With EAM (force field), we obtain for the (100) facet of TaFePt2 [#139] (film thickness 3.8 Å) a specific surface energy of 2.48 J m⁻².

Calculations on the (100) facet of AlSnS2 [#140] (film thickness 11.7 Å) with PET-OMat-S (machine-learned potential) yield a specific surface energy of 0.10 J m⁻².

Calculations on the (100) surface of BaCoSi2 [Pmmn] (5.8 Å film) with vdW-DF3-opt1 (remark: doubtful: it includes the strain energy of another functional's geometry) yield a specific surface energy of 1.23 J m⁻².

With PBEsol, we obtain for the (11-20) facet of ScZrCu4Ga2 [#187] (film thickness 8.3 Å) a specific surface energy of 1.86 J m⁻².

With PET-OMat-S (machine-learned potential), we obtain for the (100) facet of TiMo [#59] (film thickness 8.9 Å) a specific surface energy of 2.03 J m⁻².

With r2SCAN, we obtain for the (100) surface of MgAg2GeS4 [I-4] (5.6 Å film) a specific surface energy of 0.45 J m⁻².

Calculations on the (101) facet of CaBi2F8 [#139] (film thickness 10.0 Å) with MS0 (remark: doubtful: it includes the strain energy of another functional's geometry) yield a specific surface energy of 0.34 J m⁻².

Calculations on the (010) facet of Ba2CaIn2Sb4 [#12] (film thickness 7.7 Å) with PBEsol yield a specific surface energy of 0.60 J m⁻².